Computed values

The band of the bend of OH bonded to Si (mixed with the Si-O stretch of OH bonded to Si; motion of the slab's own bonds; the higher in wavenumber of 2 such; one mode per cell) at the reacting site after the step O-SiMe3* + [AlMe2(OiPr)]2 → O-Al2Me3(OiPr)2* + SiMe4 (earlier: SiMe3(NMe2) binds at O-H and loses NMe2 as HNMe2) on alpha-cristobalite SiO2 (101) surface carrying 4.9 × 10¹⁴ single silanols/cm² (1.6 nm² surface cell) was studied in PBEsol (remark: not checked against measurements; the product may have lower forms), where its IIR per cell (E ⊥ surface) equals 2.8 km/mol.